First-principles data

According to r²SCAN+rVV10, C₉H₁₄AgN₃O₅ [P1̄, triclinic] has a 4d orbital population per Ag atom (occupied states) of 9.8, a normalized first moment of the occupied Ag 4d projected density of states about the VBM of -2.35 eV, a 2p orbital population per C atom (occupied states) of 2.7, a normalized first moment of the occupied C 2p projected density of states about the VBM of -5.78 eV, a 2p orbital population per O atom (occupied states) of 4.6 and a normalized first moment of the occupied O 2p projected density of states about the VBM of -4.21 eV.